Simulation summary

r2SCAN predicts that Ca4GeS5 in I4, #79 has an elastic modulus c16 of -12.3 GPa.